{"formula": "trigonal TiBe2C2", "sg": "P-3m1, No. 164", "case": "reaction: uptake_O2", "xc": "the RPA on a reaction (on r²SCAN's orbitals, with some energies from r²SCAN)", "remark": "from its rivals", "RPA energy release (−ΔE) for the O2 uptake reaction [eV per molecule]": 11.23}